Formula & Symmetry & Case & Functional & Remark & Result \\
\hline
ordered Ge0.9Si0.1 & R3m, #160 & - & DFT (LDA) & - & ΔHf 0.01 eV per atom \\
ordered In0.5Al0.5P0.75As0.25 & R3m, #160 & +3% biaxial strain in the (0001) plane & DFT (LDA) & - & strain energy 19.34 meV atom⁻¹; average in-plane stress (tensile positive) 4.304 GPa \\
CrHfSi2C4 & P3m1, #156 & - & MACE-MPA-0 (machine-learned potential) & without LO-TO splitting & highest-frequency Γ mode without LO–TO splitting 645 cm⁻¹ \\
CuAgHgI4 & I-4 & - & SevenNet-l3i5 (machine-learned potential) & - & S-wave velocity of the polycrystalline material 0.965 km s⁻¹; Debye temperature ΘD from the average sound velocity 95.03 K \\
SnMg3Se4 & P4/mmm, #123 & - & DFT (LDA) & doubtful: it includes the strain energy of another functional's geometry & ΔHf -1.01 eV per atom \\
ordered Mg0.25Cd0.25Zn0.5O & P-42m, #111 & - & SevenNet-0 (machine-learned potential) & - & lowest zone-center optical phonon frequency (negative if imaginary) 105.9 cm⁻¹ \\
InSiO3 & P-31m, #162 & - & PBE0-1/3 & - & shear modulus (VRH average) 63.43 GPa; Young's modulus (Voigt–Reuss–Hill average) 165.4 GPa; C11 271.9 GPa; C12 108.3 GPa; C13 82.34 GPa; C33 196.8 GPa \\
B2AsSb & P-4m2 & +1.5% shear strain between [100] and [001] & DFT (r2SCAN) & - & strain energy 1.402 meV atom⁻¹; shear stress 1.884 GPa \\
Ag4H3F & I4/mmm, #139 & - & SevenNet-0 (machine-learned potential) & doubtful: it relaxed to a cell whose proportions differ from the given one's by over 8% & volume 12.0 Å³/atom \\
Cd4MgSTe4 & R3m & - & N12 & - & hole eff. mass (directional harmonic avg.) 0.224 mₑ \\
Sr2Ba2As2O & I4/mmm, #139 & on the lattice of Ba2Ca2As2O & hybrid DFT (HSE06) & - & calculated VBM–CBM gap 0.93 eV \\
In2MgGeN4 & I-42m, #121 & - & DFT (LDA) & - & volume 13.3 Å³/atom \\